formula, space group, system, functional, q_Bader(Sn) at the transition state [e], transition-state tin magnetic moment [Bohr magnetons], defect relaxation volume in the saddle-point configuration [Å3], d_min(Sn-Si) at the TS [Å], d_min(Sn-Nb) at the TS [Å]
NbSi2, P6222, "Sn migration by the vacancy mechanism, on Si's site, paired with a vacancy of Si", r2SCAN, -0.15, 0, 10.4, 2.63, 2.68